Computed values

r2SCAN gives Sc2In intermetallic in P63/mmc a magnetic moment on the indium atom of -0.05 μB.
r2SCAN+U predicts that NiCoRhO4 (nickel cobalt rhodium oxide) in P4122 has a magnetic moment on the nickel atom of -1.58 μB, a magnetic moment on the cobalt atom of 2.53 μB and a magnetic moment on the rhodium atom of 0.41 μB.
r2SCAN+rVV10 gives C4H14MnN8O6 in P-1 a magnetic moment on the manganese atom of 4.17 μB.
r2SCAN predicts that Co2CrGa intermetallic in Fm-3m has a magnetic moment on the cobalt atom of 0.85 μB, a magnetic moment on the chromium atom of 1.65 μB and a magnetic moment on the gallium atom of -0.07 μB.
r2SCAN predicts that V4Fe2Si5 (vanadium iron silicide) in Ibam has a magnetic moment on the iron atom of 1.98 μB.
r2SCAN predicts that Sr5BiNi2O10 (strontium bismuth nickel oxide) in I4/mmm has a magnetic moment on the nickel atom of 0.66 μB.
r2SCAN gives rutile CrO2 in P42/mnm a magnetic moment on the chromium atom of 1.83 μB and a magnetic moment on the oxygen atom of -0.11 μB.
r2SCAN predicts that Ag2CrO2 in P-3m1 has a magnetic moment on the chromium atom of 2.30 μB.